Computed values

According to DFT-PBEsol, cubic TaMo₃Tc₄ (Im3̄m) has a bulk elastic modulus of 297 GPa.
At the DFT-r2SCAN level, the tetragonal CaGeAs₂(102) surface (I4̄2d) (remark: perhaps lowered by a distortion) shows a surface energy of 0.5 J/m^2.
According to a thermal average over PBEsol's bands (fitted to HSE06's), chalcopyrite CuBS₂ (carriers: electrons) has a HSE06 conductivity effective mass of electrons of 0.414 m_0.
At the r²SCAN+rVV10 level, monoclinic CsTlSn₂S₃ (C2) shows a bulk elastic modulus of 18 GPa.